{"formula": "bare θ-TaN(0001), ending in Ta", "case": "surface Ta atom (bonded to 3 N, and to C of the adsorbate; level with the adsorbate-free surface's top heavy atom) beside reacted HCOOH (split into CH2O (on Ta) and O (on Ta)), coverage 1.12 per nm²", "xc": "r²SCAN on r²SCAN+rVV10 geometries", "remark": "the surface is metastable, as it has a lower form; other products may be lower", "ground-state partial charge on Ta from Bader analysis [e]": 1.09, "Bader charge of Ta with the core hole (hole charge included) [e]": 0.40}